Simulation summary

ordered Cs0.5K1.5ZnSe2 (No. 8) by PET-MAD-S 1.6 (machine-learned potential) → lowest optical-branch frequency at the BZ center (negative for an imaginary mode) 58.90 cm-1
Al5 As4 N1 (No. 160) by r2SCAN → lowest optical-branch frequency at the BZ center (negative for an imaginary mode) 43.37 cm-1
Ag1 In1 Mg1 Pt1 (No. 216) by SG4 → lowest optical-branch frequency at the BZ center (negative for an imaginary mode) 86.72 cm-1
In2 O7 Ti2 (No. 12) by r2SCAN → lowest optical-branch frequency at the BZ center (negative for an imaginary mode) 107.4 cm-1
CrB (Cmcm) by PET-OMat-S (machine-learned potential) → lowest optical-branch frequency at the BZ center (negative for an imaginary mode) 279.3 cm-1
Co2 Rh1 Si1 Y2 (No. 12) by r2SCAN → lowest optical-branch frequency at the BZ center (negative for an imaginary mode) 91.55 cm-1
Br1 Ca1 O6 Rh1 (No. 149), with the lattice vectors of CaRhO6I by r2SCAN → lowest optical-branch frequency at the BZ center (negative for an imaginary mode) 173.6 cm-1
Sn3TeSe5 (R3), -1.5% biaxial strain in the (0001) plane by r²SCAN+rVV10 → lowest optical-branch frequency at the BZ center (negative for an imaginary mode) 58.34 cm-1
Al3 As2 N1 (No. 119), at 12 gigapascals by PBEsol → lowest optical-branch frequency at the BZ center (negative for an imaginary mode) 56.43 cm-1, isotropic average of the lattice thermal conductivity tensor at 300 K 8.748 W/(m·K), κ_ph(300 K) perpendicular to the c axis 11.28 W/(m·K), mean phonon thermal conductivity κ_ph at 300 K, excluding phonon-isotope scattering 8.749 W/(m·K)
RbCoSe2 (I-4m2) by PBEsol → lowest optical-branch frequency at the BZ center (negative for an imaginary mode) 83.57 cm-1
hexagonal mercury oxide, under uniaxial strain of +2.4% in the [0001] direction by HSE06+D3 → lowest optical-branch frequency at the BZ center (negative for an imaginary mode) 32.74 cm-1
BeTe (F-43m), +1.5% shear strain between [110] and [001] by r2SCAN → lowest optical-branch frequency at the BZ center (negative for an imaginary mode) 450.9 cm-1
ordered In0.25Ga0.75As (No. 25), (010)-plane biaxial strain: -0.5% by PET-OMAD-S (machine-learned potential) → lowest optical-branch frequency at the BZ center (negative for an imaginary mode) 48.76 cm-1
ordered Hf0.5Ti0.5PdW (No. 44), under uniaxial strain of +0.75% in the [010] direction by PBEsol → lowest optical-branch frequency at the BZ center (negative for an imaginary mode) -35.80 cm-1
rutile-type zirconium oxide by r2SCAN → lowest optical-branch frequency at the BZ center (negative for an imaginary mode) 118.4 cm-1
Br2 Cl1 In1 Mg1 (No. 123), under uniaxial strain of +2% in the [110] direction by SevenNet-0 (machine-learned potential) → lowest optical-branch frequency at the BZ center (negative for an imaginary mode) -50.48 cm-1
Pt8 Ta1 (No. 139), under uniaxial strain of +1.6% in the [100] direction by EAM (force field) → lowest optical-branch frequency at the BZ center (negative for an imaginary mode) 71.80 cm-1
cinnabar (HgS) (P3221) by PBEsol → lowest optical-branch frequency at the BZ center (negative for an imaginary mode) 31.10 cm-1
Na3TaSe4 (I-42m) by MACE-MPA-0 (machine-learned potential) → lowest optical-branch frequency at the BZ center (negative for an imaginary mode) 30.09 cm-1
Ba1 In2 S2 Se2 (No. 66) by PBEsol → lowest optical-branch frequency at the BZ center (negative for an imaginary mode) 40.09 cm-1, relative permittivity ε_r (electronic contribution, averaged over directions) 6.104, isotropic average of the lattice thermal conductivity tensor at 300 K 2.102 W/(m·K), mean phonon thermal conductivity κ_ph at 300 K, excluding phonon-isotope scattering 2.117 W/(m·K), long-wavelength index of refraction (isotropic average) 2.471
F6 In1 Na1 Zr1 (No. 149) by HSE06 → lowest optical-branch frequency at the BZ center (negative for an imaginary mode) 43.44 cm-1
YPt3P (P4mm) by optB86b-vdW → lowest optical-branch frequency at the BZ center (negative for an imaginary mode) 74.01 cm-1
F4 O2 Rb2 Te1 (No. 87) by SevenNet-l3i5 (machine-learned potential) → lowest optical-branch frequency at the BZ center (negative for an imaginary mode) 59.44 cm-1
S3 Se3 Sn2 Zr1 (No. 156), (0001)-plane biaxial strain: -1% by PET-OMat-S+D3(BJ) (machine-learned potential) → lowest optical-branch frequency at the BZ center (negative for an imaginary mode) 20.31 cm-1
Nb1 Pt1 (No. 123) by AM05 → lowest optical-branch frequency at the BZ center (negative for an imaginary mode) 146.0 cm-1
rhombohedral indium(II) selenide, applied [1-100]–[11-20] shear of +2.25% by HSE06+D3 → lowest optical-branch frequency at the BZ center (negative for an imaginary mode) 39.65 cm-1
Au2 Ga2 La1 Zn1 (No. 164) by SevenNet-0 (machine-learned potential) → lowest optical-branch frequency at the BZ center (negative for an imaginary mode) 33.63 cm-1
Lu1 O2 Sc1 (No. 166) by r2SCAN → lowest optical-branch frequency at the BZ center (negative for an imaginary mode) 131.1 cm-1
Ti3Ru (Immm), +2% biaxial strain in the (001) plane by PBEsol → lowest optical-branch frequency at the BZ center (negative for an imaginary mode) 167.5 cm-1
RbAg2CuS2 (I4/mmm), on the lattice of RbNa2CuS2 by optB88-vdW → lowest optical-branch frequency at the BZ center (negative for an imaginary mode) -49.81 cm-1
Cd1 Pt1 Sn1 (No. 216) by LDA → lowest optical-branch frequency at the BZ center (negative for an imaginary mode) 139.7 cm-1
C1 Ge4 Si1 (No. 156), under uniaxial strain of +1.5% in the [1-100] direction by PET-MAD-S 1.6 (machine-learned potential) → lowest optical-branch frequency at the BZ center (negative for an imaginary mode) 66.53 cm-1